Simulation summary

TiPt₂Al (space group P4/mmm) (-3% (001) biaxial strain) was studied in EAM (force field) (remark: doubtful: it relaxed to a cell whose proportions differ from the given one's by over 8%), where its strain energy equals 14.32 meV per atom and its average in-plane stress (tensile positive) equals -4.947 GPa. Within SevenNet-0 (machine-learned potential), NbIr₈ (space group I4/mmm) is found to have a ΔEf of -0.2 eV per atom.